Simulation summary

[HSE06 hybrid DFT] Pt3Si (space group Pnma), Al substituting for Si, 1 in 8: density of states within about 0.4 eV of the Fermi level = 0.215 states/eV per atom
[r²SCAN-L] V5Se4 (space group I4/m), Rh substituting for V (12-fold site), 1 in 15: density of states within about 0.4 eV of the Fermi level = 0.878 states/eV per atom
[HSE06 hybrid DFT] YTi2Co3 (space group P4/mmm), Sc substituting for Ti, 1 in 8: density of states within about 0.4 eV of the Fermi level = 0.357 states/eV per atom, spin polarisation near the Fermi level = 42.93 %, net spin moment of the cell = 7.855 μB, largest spin moment on one atom = 1.760 μB
[r2SCAN meta-GGA] NaLi3B4C4 (space group No. 187): density of states within about 0.4 eV of the Fermi level = 0.032 states/eV per atom, shear modulus (Hill average) = 116.2 GPa, Young's modulus (Hill average) = 278.3 GPa, elastic constant C11 = 610.4 GPa, elastic constant C12 = 83.80 GPa, elastic constant C13 = -4.71 GPa
[r2SCAN meta-GGA] Rh7Ni intermetallic (space group No. 225), neutral vacancy on the Rh sublattice (next to 2 Ni and 10 Rh), periodic cell with 32 atoms: density of states within about 0.4 eV of the Fermi level = 1.232 states/eV per atom, spin polarisation near the Fermi level = -5.33 %, largest spin moment on one atom = 1.102 μB
[HSE06 hybrid DFT] Y8P3S4 (space group C2/m), neutral P vacancy (site 1 of 2), 30-atom cell: density of states within about 0.4 eV of the Fermi level = 0.352 states/eV per atom
[MS-PBEl] Ni3Cu3Al2 (space group R3m), neutral Al-on-Cu antisite (next to 4 Al, 1 Cu and 3 Ni), 32-atom cell: density of states within about 0.4 eV of the Fermi level = 0.493 states/eV per atom
[MS-PBEl] zirconium vanadium carbide ZrV3C4 (space group No. 166), O atom occupying a C lattice site (next to 6 V), substitution level 1/16: density of states within about 0.4 eV of the Fermi level = 0.415 states/eV per atom
[r²SCAN+SOC] Ba2PtSi (space group Amm2), Sr substituting for Ba (next to 6 Ba, 3 Pt and 4 Si), 1 in 16: density of states within about 0.4 eV of the Fermi level = 0.569 states/eV per atom
[r²SCAN+rVV10] β1-trinickel silicide: density of states within about 0.4 eV of the Fermi level = 0.589 states/eV per atom
[HSE06 hybrid DFT] Sc4Sb3Se (space group No. 65), neutral Sb antisite on the Sc site (next to 4 Sb and 2 Se), periodic cell with 32 atoms: density of states within about 0.4 eV of the Fermi level = 0.262 states/eV per atom
[r2SCAN meta-GGA] Ni4ZnAl3 (space group P4/mmm), Cd substituting for Al (site 1 of 2), 1 in 12: density of states within about 0.4 eV of the Fermi level = 0.487 states/eV per atom
[DFT (PBEsol)] Sc6PtSn2 intermetallic (space group No. 157), Ga atom occupying a Sn lattice site, substitution level 1/12: density of states within about 0.4 eV of the Fermi level = 1.244 states/eV per atom
[r2SCAN meta-GGA] Nb8CN4 (space group No. 123), P atom occupying a N lattice site, doped with 25% phosphorus: density of states within about 0.4 eV of the Fermi level = 0.614 states/eV per atom
[r2SCAN meta-GGA] Ag13In3 (space group Amm2) (remark: doubtful): density of states within about 0.4 eV of the Fermi level = 0.251 states/eV per atom
[WC] Ca6ZnAl intermetallic (space group No. 12), neutral vacancy on the Ca sublattice (13-fold site), periodic cell with 32 atoms: density of states within about 0.4 eV of the Fermi level = 0.874 states/eV per atom